Task: estimate the r²SCAN+rVV10 result for a free-standing (101) film of 8 cation layers cut from polar orthorhombic (Pca21) Hf0.5Zr0.5O2 (polar axis c, Hf and Zr in alternate planes, with 4 H2O taken up on each face per 37 Å² cell) (remark: not checked against measurements; it may have no barrier to the lower form; only metastable).
Answer: eff. coordination no., cation layer 1 from the positive-polarization side 6.4, eff. coordination no., cation layer 2 from the positive-polarization side 6.6, eff. coordination no., cation layer 3 from the positive-polarization side 6.6, eff. coordination no., cation layer 4 from the positive-polarization side 6.4, eff. coordination no., cation layer 5 from the positive-polarization side 6.5 and eff. coordination no., cation layer 6 from the positive-polarization side 6.4

Task: estimate the r²SCAN+rVV10 result for an unsupported 10-cation-layer HfO2 (101) slab cleaved from the tetragonal P42/nmc phase (indexed on a 3.6 × 3.6 × 5.2 Å cell, bare) (remark: not checked against measurements).
Answer: eff. coordination no., cation layer 1 from the surface, avg. of both faces 6.2, eff. coordination no., cation layer 2 from the surface, avg. of both faces 7.0, eff. coordination no., cation layer 3 from the surface, avg. of both faces 6.9, eff. coordination no., cation layer 4 from the surface, avg. of both faces 6.8 and eff. coordination no., cation layer 5 from the surface, avg. of both faces 6.8

Q: What does r²SCAN+rVV10 give for an unsupported 3-cation-layer slab model of the (11-20) surface of α-Al2O3 (corundum, R-3c) (indexed on a 4.8 × 4.8 × 13.0 Å cell, bare) (remark: not checked against measurements; it may have no barrier to the lower form; only metastable)?
A: The eff. coordination no., cation layer 1 from the surface, avg. of both faces is 4.5 and the eff. coordination no., cation layer 2 from the surface, avg. of both faces is 5.6.

Q: What does r²SCAN+rVV10 give for a slab model of the monoclinic ZrO2 (010) surface (P21/c, free-standing, 6 cation layers) (with 1 H2O taken up on each face per 27 Å² cell) (remark: not checked against measurements; sensitive to the arrangement of H)?
A: The layer-resolved ECoN, cation layer 1 from the higher-E_vac surface is 6.1, the layer-resolved ECoN, cation layer 2 from the higher-E_vac surface is 6.6, the layer-resolved ECoN, cation layer 3 from the higher-E_vac surface is 6.7, the layer-resolved ECoN, cation layer 4 from the higher-E_vac surface is 6.7, the layer-resolved ECoN, cation layer 5 from the higher-E_vac surface is 6.7 and the layer-resolved ECoN, cation layer 6 from the higher-E_vac surface is 6.2.

Task: estimate the r²SCAN+rVV10 result for a free-standing α-PbO2-type (Pbcn) GeO2(100) slab with 8 cation layers (indexed on a 4.3 × 5.3 × 4.8 Å cell, bare) (remark: not checked against measurements).
Answer: eff. coordination no., cation layer 1 from the surface, avg. of both faces 4.8, eff. coordination no., cation layer 2 from the surface, avg. of both faces 5.9, eff. coordination no., cation layer 3 from the surface, avg. of both faces 6.0 and eff. coordination no., cation layer 4 from the surface, avg. of both faces 6.0

Q: What does r²SCAN+rVV10 give for an unsupported (110) nanosheet of 12 cation layers taken from cubic rock-salt ZnO (Fm-3m) (bare) (remark: not checked against measurements)?
A: The eff. coordination no., cation layer 1 from the surface, avg. of both faces is 3.9, the eff. coordination no., cation layer 2 from the surface, avg. of both faces is 5.8, the eff. coordination no., cation layer 3 from the surface, avg. of both faces is 6.0, the eff. coordination no., cation layer 4 from the surface, avg. of both faces is 6.0, the eff. coordination no., cation layer 5 from the surface, avg. of both faces is 6.0 and the eff. coordination no., cation layer 6 from the surface, avg. of both faces is 6.0.

Task: estimate the r²SCAN+rVV10 result for a free-standing (001) film of 6 cation layers cut from anatase (I41/amd) TiO2 (2×2 cell, with 2 × (O added as a peroxide) on each face per 57 Å² cell) (remark: not checked against measurements).
Answer: eff. coordination no., cation layer 1 from the surface, avg. of both faces 5.0, eff. coordination no., cation layer 2 from the surface, avg. of both faces 6.0 and eff. coordination no., cation layer 3 from the surface, avg. of both faces 6.0

Task: estimate the r²SCAN+rVV10 result for an unsupported (100) nanosheet of 6 cation layers taken from cubic rock-salt MgO (Fm-3m) (bare) (remark: not checked against measurements).
Answer: eff. coordination no., cation layer 1 from the surface, avg. of both faces 5.0, eff. coordination no., cation layer 2 from the surface, avg. of both faces 6.0 and eff. coordination no., cation layer 3 from the surface, avg. of both faces 6.0

Task: estimate the r²SCAN+rVV10 result for the 4-cation-layer rutile (P42/mnm) SnO2(110) slab in vacuum (2×1 cell, with 2 × (O replaced by NH) on each face per 43 Å² cell) (remark: not checked against measurements).
Answer: eff. coordination no., cation layer 1 from the surface, avg. of both faces 5.4 and eff. coordination no., cation layer 2 from the surface, avg. of both faces 6.0

Q: What does r²SCAN+rVV10 give for a substrate-free film of 5 cation layers cut parallel to (0001) from a wurtzite-type AlN crystal (P63mc) (bare, faces named by its polarization as cut) (remark: not checked against measurements; the film left that phase as it relaxed, and what it became depends on the search)?
A: The eff. coordination no., cation layer 1 from the positive-polarization side is 3.4, the eff. coordination no., cation layer 2 from the positive-polarization side is 3.4, the eff. coordination no., cation layer 3 from the positive-polarization side is 3.5, the eff. coordination no., cation layer 4 from the positive-polarization side is 3.4 and the eff. coordination no., cation layer 5 from the positive-polarization side is 3.4.

Q: What does r²SCAN+rVV10 give for a free-standing (100) film of 3 cation layers cut from cubic (fluorite, Fm-3m) CeO2 (bare) (remark: not checked against measurements)?
A: The eff. coordination no., cation layer 1 from the surface, avg. of both faces is 5.1 and the eff. coordination no., cation layer 2 from the surface, avg. of both faces is 6.7.